First-principles data

Crystal  Space group  System  Functional  Remark  Result
Hf3C2Sn  P63/mmc  neutral C vacancy, 36-atom cell  r2SCAN  -  density of states within about 0.4 eV of the Fermi level 0.317 states/eV per atom
Co4 Fe1 Hf1  F-43m, cubic  neutral Co on the Hf site, 24-atom supercell  r2SCAN+rVV10  -  density of states within about 0.4 eV of the Fermi level 0.900 states/eV per atom; spin polarisation near the Fermi level -60.22 %; net spin moment of the cell 38.66 μB; largest spin moment on one atom 3.154 μB
Hf3Zr14WP18  C2  -  HSE06  -  density of states within about 0.4 eV of the Fermi level 0.429 states/eV per atom
Ti2GaC MAX phase  P63/mmc, hexagonal  Ir-for-Ga substitution, sublattice concentration 1/8  r2SCAN  -  density of states within about 0.4 eV of the Fermi level 0.470 states/eV per atom
Ca3 Cu2 Ga9  C2/m, monoclinic  neutral Ga vacancy (6-fold site), 28-atom supercell  SOGGA  -  density of states within about 0.4 eV of the Fermi level 0.309 states/eV per atom
As1 In8 N7  Pm, monoclinic  neutral In vacancy (site 8 of 8), 32-atom supercell  r2SCAN  -  density of states within about 0.4 eV of the Fermi level 0.093 states/eV per atom
Au2AgCuIn2  P-4m2  -  r2SCAN+SOC  -  density of states within about 0.4 eV of the Fermi level 0.368 states/eV per atom
S3 Si1 Sr1  Pm-3m, cubic  -  WC  -  density of states within about 0.4 eV of the Fermi level 0.408 states/eV per atom
Ni1 Zn3 Zr4  P4/mmm, tetragonal  -  HSE12s  -  density of states within about 0.4 eV of the Fermi level 0.663 states/eV per atom
ordered Sn0.375Ge0.5625Si0.0625  Cm, monoclinic  neutral Sn vacancy (site 1 of 6), 32-atom supercell  BEEF-vdW  -  density of states within about 0.4 eV of the Fermi level 0.217 states/eV per atom
Fe4 Mn1 Ti1  F-43m, cubic  neutral Fe vacancy, 24-atom supercell  TM  doubtful  density of states within about 0.4 eV of the Fermi level 0.931 states/eV per atom; spin polarisation near the Fermi level 8.38 %; net spin moment of the cell 36.96 μB; largest spin moment on one atom 3.346 μB
Mg2ZrRh  C2/m  neutral Rh-on-Mg antisite (12-fold site), 32-atom cell  PBEsol  -  density of states within about 0.4 eV of the Fermi level 0.604 states/eV per atom